Computed values

Compound, Case, Method, Remark, Molecular adsorption energy (negative if bound) [eV]
amorphous SiO2 surface with an OH density of 4.1 nm⁻², "bis(ethylbenzene)molybdenum adsorbed on a full inhibitor layer of acetic acid (bound by AcOH + OH* → C2H3O2* + H2O; 3.4 per nm²), less one molecule per cell,, supercell area of 1.45 nm²", r2SCAN+rVV10, not checked against measurements; a structure isn't fully relaxed; one patch of a glass that a learned potential made; the slab has a lower form, -0.67
amorphous HfO2 surface with an OH density of 6.7 nm⁻², "tetrakis(dimethylamido)hafnium adsorbed on a full inhibitor layer of trimethoxy(phenyl)silane (bound by SiPh(OMe)3 + H* → SiC8H11O2* + CH4O; 2.5 per nm²), supercell area of 1.19 nm²", optB88-vdW//r2SCAN+rVV10, not checked against measurements; one patch of a glass that a learned potential made, -1.10
clean (0001) facet of Ru, "(cyclopentadienyl)tris(dimethylamido)hafnium adsorbed on a full inhibitor layer of HCOOH (bound by HCOOH → CHO2* + ½ H2; 7.6 per nm²), supercell area of 1.57 nm²", rev-vdW-DF2//r2SCAN+rVV10, not checked against measurements, -0.91
amorphous Si3N4 with surface densities of 4.3 NH2 and 4.3 NH per nm², "bis(ethylcyclopentadienyl)ruthenium adsorbed on a full inhibitor layer of benzoic acid (bound by PhCOOH + NH2* → C7H5O2* + NH3; 4.3 per nm²), less one molecule per cell,, supercell area of 1.16 nm²", optB88-vdW//r2SCAN+rVV10, not checked against measurements; one patch of a glass that a learned potential made; the slab has a lower form, -1.05
amorphous Al2O3 surface with an OH density of 7.2 nm⁻², "bis(tert-butylimido)bis(dimethylamido)molybdenum adsorbed on a full inhibitor layer of butylphosphonic acid (bound by BuPO3H2 + OH* → PC4H10O3* + H2O; 5.4 per nm²), supercell area of 1.11 nm²", r2SCAN+rVV10, not checked against measurements; crowded by its periodic images; one patch of a glass that a learned potential made; the reference layer relaxed to a lower form; the slab has a lower form, -0.79
clean (110) facet of W, "tetrakis(dimethylamido)hafnium adsorbed on a full inhibitor layer of diethyl sulfide (bound by Et2S → C2H5S* + C2H5*; 2.7 per nm²), less one molecule per cell,, supercell area of 1.48 nm²", r2SCAN+rVV10, not checked against measurements, -0.98
"TiN(111), with a full layer of O in the places of the next N, and H on one O in three", "MoCl5 adsorbed on a full inhibitor layer of trimethoxy(propyl)silane (bound by Si(nPr)(OMe)3 + H* → SiC5H13O2* + CH4O; 1.8 per nm²), less one molecule per cell,, 1.62 nm² cell", rev-vdW-DF2//r2SCAN+rVV10, "not checked against measurements; the adsorbed precursor is ionized, so this holds only at about one per cell", -1.92